Simulation summary

Within binary-encounter-Bethe (BEB) theory on Hartree-Fock orbitals with an ωB97M-V threshold, gaseous PbOCl (name: chlorooxolead) (remark: not checked against measurements; too low, as an outer core shell is left out) is found to have a total electron ionization cross section at 100 eV of 7.86 Å², a total electron ionization cross section at 200 eV of 6.13 Å², a total electron ionization cross section at 500 eV of 3.55 Å² and a total electron ionization cross section at 1000 eV of 2.14 Å². gaseous WO2(OMe)2 (name: dimethoxodioxotungsten) was studied in binary-encounter-Bethe (BEB) theory on Hartree-Fock orbitals with an ωB97M-V threshold (remark: not checked against measurements; Hartree-Fock's electronic state may differ from DFT's), where its total electron ionization cross section at 100 eV equals 14.2 Å², its total electron ionization cross section at 200 eV equals 12.1 Å², its total electron ionization cross section at 500 eV equals 7.54 Å² and its total electron ionization cross section at 1000 eV equals 4.68 Å². Within binary-encounter-Bethe (BEB) theory on Hartree-Fock orbitals with an ωB97M-V threshold, gaseous GeCl4(NHMe2) (name: tetrachloro(dimethylamine)germanium) (remark: not checked against measurements) is found to have a total electron ionization cross section at 100 eV of 21.9 Å², a total electron ionization cross section at 200 eV of 17.1 Å², a total electron ionization cross section at 500 eV of 9.90 Å² and a total electron ionization cross section at 1000 eV of 5.96 Å². Within binary-encounter-Bethe (BEB) theory on Hartree-Fock orbitals with an ωB97M-V threshold, gaseous TiCl(OH)3 (name: chlorotrihydroxotitanium) (remark: not checked against measurements; Hartree-Fock's electronic state may differ from DFT's) is found to have a total electron ionization cross section at 100 eV of 11.3 Å², a total electron ionization cross section at 200 eV of 9.45 Å², a total electron ionization cross section at 500 eV of 5.81 Å² and a total electron ionization cross section at 1000 eV of 3.59 Å². Within binary-encounter-Bethe (BEB) theory on Hartree-Fock orbitals with an ωB97M-V threshold, gaseous MeNO2 (name: nitromethane) (remark: not checked against measurements) is found to have a total electron ionization cross section at 100 eV of 6.57 Å², a total electron ionization cross section at 200 eV of 5.69 Å², a total electron ionization cross section at 500 eV of 3.57 Å² and a total electron ionization cross section at 1000 eV of 2.22 Å². Within binary-encounter-Bethe (BEB) theory on Hartree-Fock orbitals with an ωB97M-V threshold, gaseous TiCl4(NCMe) (name: (acetonitrile)tetrachlorotitanium) (remark: not checked against measurements; Hartree-Fock's electronic state may differ from DFT's) is found to have a total electron ionization cross section at 100 eV of 20.6 Å², a total electron ionization cross section at 200 eV of 16.3 Å², a total electron ionization cross section at 500 eV of 9.52 Å² and a total electron ionization cross section at 1000 eV of 5.76 Å². gaseous PO(OH) (name: hydroxooxophosphorus) was studied in binary-encounter-Bethe (BEB) theory on Hartree-Fock orbitals with an ωB97M-V threshold (remark: not checked against measurements), where its total electron ionization cross section at 100 eV equals 5.67 Å², its total electron ionization cross section at 200 eV equals 4.78 Å², its total electron ionization cross section at 500 eV equals 2.94 Å² and its total electron ionization cross section at 1000 eV equals 1.82 Å². gaseous CF3OCF=CF2 (name: perfluoro(methyl vinyl ether)) was studied in binary-encounter-Bethe (BEB) theory on Hartree-Fock orbitals with an ωB97M-V threshold (remark: not checked against measurements), where its total electron ionization cross section at 100 eV equals 10.5 Å², its total electron ionization cross section at 200 eV equals 9.97 Å², its total electron ionization cross section at 500 eV equals 6.74 Å² and its total electron ionization cross section at 1000 eV equals 4.33 Å². gaseous AsCl2(OtBu) (name: (tert-butoxy)dichloroarsine) was studied in binary-encounter-Bethe (BEB) theory on Hartree-Fock orbitals with an ωB97M-V threshold (remark: not checked against measurements), where its total electron ionization cross section at 100 eV equals 20.1 Å², its total electron ionization cross section at 200 eV equals 16.0 Å², its total electron ionization cross section at 500 eV equals 9.34 Å² and its total electron ionization cross section at 1000 eV equals 5.65 Å². Within binary-encounter-Bethe (BEB) theory on Hartree-Fock orbitals with an ωB97M-V threshold, gaseous AlClBr2 (name: dibromochloroaluminium) (remark: not checked against measurements) is found to have a total electron ionization cross section at 100 eV of 12.2 Å², a total electron ionization cross section at 200 eV of 9.17 Å², a total electron ionization cross section at 500 eV of 5.14 Å² and a total electron ionization cross section at 1000 eV of 3.06 Å². Within binary-encounter-Bethe (BEB) theory on Hartree-Fock orbitals with an ωB97M-V threshold, gaseous MoF2Cl3 (name: trichlorodifluoromolybdenum) (remark: not checked against measurements; its ionization threshold is unsure; Hartree-Fock's electronic state may differ from DFT's) is found to have a total electron ionization cross section at 100 eV of 13.9 Å², a total electron ionization cross section at 200 eV of 11.5 Å², a total electron ionization cross section at 500 eV of 6.97 Å² and a total electron ionization cross section at 1000 eV of 4.29 Å². gaseous Ge2H6 (name: digermane) was studied in binary-encounter-Bethe (BEB) theory on Hartree-Fock orbitals with an ωB97M-V threshold (remark: not checked against measurements), where its total electron ionization cross section at 100 eV equals 8.46 Å², its total electron ionization cross section at 200 eV equals 6.16 Å², its total electron ionization cross section at 500 eV equals 3.38 Å² and its total electron ionization cross section at 1000 eV equals 1.99 Å².